Sc4CO [Imma]; r2SCAN meta-GGA; interband ε2 (0.5 eV) 26; interband ε2 (0.75 eV) 24; interband ε2 (1 eV) 26; interband ε2 (1.25 eV) 14; interband ε2 (1.5 eV) 14; interband ε2 (2 eV) 11
CaYAu4 [Amm2]; r2SCAN meta-GGA; interband ε2 (3 eV) 7.8; interband ε2 (5 eV) 6.6
SrCu2SiP [I4mm]; r2SCAN meta-GGA; interband ε2 (0.5 eV) 8.6; interband ε2 (0.75 eV) 7.5; interband ε2 (1 eV) 5.0; interband ε2 (1.25 eV) 4.8; interband ε2 (1.5 eV) 8.5; interband ε2 (2 eV) 14
Zr2AlSi2 [Immm]; r2SCAN meta-GGA; interband ε2 (3 eV) 17; interband ε2 (5 eV) 13
CaCu2GaAl [P4/nmm]; r2SCAN meta-GGA; interband ε2 (0.5 eV) 93; interband ε2 (0.75 eV) 52; interband ε2 (1 eV) 30; interband ε2 (1.25 eV) 22; interband ε2 (1.5 eV) 17; interband ε2 (2 eV) 12
Ba2CuAu6Sn [C2/m]; r2SCAN meta-GGA; interband ε2 (3 eV) 7.4; interband ε2 (5 eV) 4.7
Mg4InGa [C2/m]; r2SCAN meta-GGA; interband ε2 (0.5 eV) 84; interband ε2 (0.75 eV) 52; interband ε2 (1 eV) 58; interband ε2 (1.25 eV) 40; interband ε2 (1.5 eV) 32; interband ε2 (2 eV) 27
Fe3InGe2 [P6/mmm]; r2SCAN meta-GGA; interband ε2 (3 eV) 12; interband ε2 (5 eV) 11
CaZn2Ga2 [I4/mmm]; r2SCAN meta-GGA; interband ε2 (0.5 eV) 22; interband ε2 (0.75 eV) 18; interband ε2 (1 eV) 15; interband ε2 (1.25 eV) 10; interband ε2 (1.5 eV) 11; interband ε2 (2 eV) 14
Cs3Tl2Br5Cl2 [I4/mmm]; r2SCAN+rVV10; interband ε2 (3 eV) 1.2; interband ε2 (5 eV) 0.78
TmPdIn [P-62m]; r2SCAN meta-GGA; interband ε2 (0.5 eV) 32; interband ε2 (0.75 eV) 27; interband ε2 (1 eV) 29; interband ε2 (1.25 eV) 31; interband ε2 (1.5 eV) 20; interband ε2 (2 eV) 14
Hf3Cu2Ge3 [Cmcm]; r2SCAN meta-GGA; interband ε2 (0.5 eV) 37; interband ε2 (0.75 eV) 29; interband ε2 (1 eV) 30; interband ε2 (1.25 eV) 29; interband ε2 (1.5 eV) 23; interband ε2 (2 eV) 20